{"formula": "amorphous In-Ga-Zn oxide (In:Ga:Zn = 2:1:3)", "case": "O atom (bonded to 1 In, 1 Ga and 2 Zn; 3.19 Å from the defect) at an O vacancy holding one H (charge -1; as H on metal; the missing O was bonded to 1 In and 3 Zn; nearest metals Zn at 2.0 Å, Zn at 2.2 Å, In at 2.2 Å, Zn at 2.4 Å and Zn at 3.2 Å)", "xc": "LAK on r2SCAN geometries", "remark": "such values missed their lab check; a learned potential made the glass; it may ionize in a larger cell; metals trap two of the electrons, and in HSE06 such forms are almost never as stable as charge +1", "¹⁷O QCC (C_Q) [MHz]": 4.24}
{"formula": "In-Ga-Zn oxide (amorphous, 2:1:2 metal atomic ratio)", "case": "O atom (bonded to 2 In and 2 Zn; to 2 In and 1 Zn without the defect; 3.36 Å from the defect) at interstitial H (charge -1; as a hydroxyl; nearest metals In at 2.7 Å, Zn at 2.7 Å, Zn at 2.7 Å, Ga at 2.9 Å and Zn at 3.0 Å)", "xc": "r2SCAN", "remark": "such values missed their lab check; a learned potential made the glass; metals trap two of the electrons, and in HSE06 such forms are almost never as stable as charge +1; includes a lasting rearrangement of the glass", "¹⁷O QCC (C_Q) [MHz]": 2.90, "η (EFG)": 0.13}
{"formula": "a-In-Zn-O (cation ratio In:Zn = 1:3)", "case": "O atom (bonded to 1 In and 3 Zn; 3.39 Å from the defect) at an O vacancy holding one H (charge -1; as H on metal; the missing O was bonded to 1 In and 3 Zn; nearest metals Zn at 1.9 Å, Zn at 2.0 Å, Zn at 2.1 Å, In at 2.2 Å and Zn at 3.1 Å)", "xc": "r2SCAN", "remark": "such values missed their lab check; a learned potential made the glass; it may ionize in a larger cell; metals trap two of the electrons, and in HSE06 such forms are almost never as stable as charge +1; the sign means little, as η is near 1", "¹⁷O QCC (C_Q) [MHz]": -2.03, "η (EFG)": 0.92}
{"formula": "a-In2O3", "case": "O atom (neighbours In at 2.07 Å (which has 5 O), In at 2.12 Å (6 O), In at 2.20 Å (5 O); 2.66 Å from the defect) at interstitial H (charge -1; as H on metal; nearest metals In at 1.8 Å, In at 2.0 Å, In at 2.9 Å, In at 3.1 Å and In at 3.1 Å)", "xc": "r2SCAN", "remark": "such values missed their lab check; a learned potential made the glass; usually not the lowest form at this charge; includes a lasting rearrangement of the glass; the sign means little, as η is near 1", "¹⁷O QCC (C_Q) [MHz]": 2.93, "η (EFG)": 0.95}
{"formula": "a-Ga-Zn-O (cation ratio Ga:Zn = 1:1)", "case": "O atom (bonded to 1 Ga and 2 Zn; to 1 Ga and 3 Zn without the defect; 1.69 Å from the defect) at interstitial H (charge +1; as a hydroxyl; nearest metals Zn at 2.2 Å, Ga at 2.3 Å, Zn at 2.4 Å, Zn at 2.6 Å and Ga at 2.6 Å)", "xc": "LAK on r2SCAN geometries", "remark": "such values missed their lab check; a learned potential made the glass", "¹⁷O QCC (C_Q) [MHz]": -3.32}
{"formula": "a-In-Zn-O (cation ratio In:Zn = 5:1)", "case": "O atom (bonded to 2 In and 2 Zn; 2.98 Å from the defect) at interstitial H (charge -1; as H on metal; nearest metals In at 1.8 Å, In at 2.3 Å, In at 2.5 Å, In at 3.1 Å and In at 3.1 Å)", "xc": "LAK on r2SCAN geometries", "remark": "such values missed their lab check; a learned potential made the glass; usually not the lowest form at this charge; includes a lasting rearrangement of the glass; the sign means little, as η is near 1", "¹⁷O QCC (C_Q) [MHz]": -2.37}
{"formula": "a-In-Zn-O (cation ratio In:Zn = 1:5)", "case": "O atom (bonded to 1 In and 3 Zn; 3.43 Å from the defect) at an O vacancy holding one H (charge +1; as H on metal; the missing O was bonded to 2 In and 1 Zn; nearest metals Zn at 2.0 Å, In at 2.1 Å, In at 2.5 Å, Zn at 2.8 Å and Zn at 3.2 Å)", "xc": "r2SCAN", "remark": "such values missed their lab check; a learned potential made the glass", "¹⁷O QCC (C_Q) [MHz]": -2.95, "η (EFG)": 0.22}
{"formula": "In-Ga-Zn oxide (amorphous, 1:3:2 metal atomic ratio)", "case": "O atom (bonded to 1 In, 1 Ga and 2 Zn; 3.66 Å from the defect) at an O vacancy holding one H (charge -1; as H on metal; the missing O was bonded to 2 Ga and 2 Zn; nearest metals Ga at 1.8 Å, Zn at 2.2 Å, Ga at 2.4 Å, Zn at 3.3 Å and Ga at 3.6 Å)", "xc": "r2SCAN", "remark": "such values missed their lab check; a learned potential made the glass; metals trap two of the electrons, and in HSE06 such forms are almost never as stable as charge +1", "¹⁷O QCC (C_Q) [MHz]": 3.42, "η (EFG)": 0.55}
{"formula": "amorphous Ga-Zn oxide (Ga:Zn = 5:1)", "case": "O atom (bonded to 3 Ga; 2.50 Å from the defect) at interstitial H (charge -1; as H on metal; nearest metals Ga at 1.6 Å, Ga at 2.3 Å, Ga at 2.6 Å, Ga at 3.0 Å and Ga at 3.2 Å)", "xc": "LAK on r2SCAN geometries", "remark": "such values missed their lab check; a learned potential made the glass; usually not the lowest form at this charge", "¹⁷O QCC (C_Q) [MHz]": 5.69}
{"formula": "In-Ga-Zn oxide (amorphous, 5:1:3 metal atomic ratio)", "case": "O atom (bonded to 1 In, 2 Ga and 1 Zn; to 2 Ga and 1 Zn without the defect; 3.12 Å from the defect) at an O vacancy (charge +2; the missing O was bonded to 2 In and 1 Ga; nearest metals In at 1.4 Å, In at 2.5 Å, Zn at 2.9 Å, Ga at 3.0 Å and Zn at 3.3 Å)", "xc": "r2SCAN", "remark": "such values missed their lab check; a learned potential made the glass; includes a lasting rearrangement of the glass", "¹⁷O QCC (C_Q) [MHz]": -2.28, "η (EFG)": 0.86}
{"formula": "a-Ga-Zn-O (cation ratio Ga:Zn = 1:5)", "case": "O atom (bonded to 4 Zn; 3.48 Å from the defect) at interstitial H (charge +1; as a hydroxyl; nearest metals Zn at 2.5 Å, Zn at 2.5 Å, Zn at 2.6 Å, Zn at 2.8 Å and Zn at 2.9 Å)", "xc": "r2SCAN", "remark": "such values missed their lab check; a learned potential made the glass; includes a lasting rearrangement of the glass", "¹⁷O QCC (C_Q) [MHz]": 2.19, "η (EFG)": 0.42}
{"formula": "In-Ga-Zn oxide (amorphous, 1:3:6 metal atomic ratio)", "case": "O atom (bonded to 2 Ga and 1 Zn; 2.94 Å from the defect) at an O vacancy (charge +2; the missing O was bonded to 1 Ga and 3 Zn; nearest metals Zn at 2.0 Å, Zn at 2.1 Å, Zn at 2.1 Å, Ga at 2.5 Å and Zn at 3.2 Å)", "xc": "LAK on r2SCAN geometries", "remark": "such values missed their lab check; a learned potential made the glass", "¹⁷O QCC (C_Q) [MHz]": 6.22}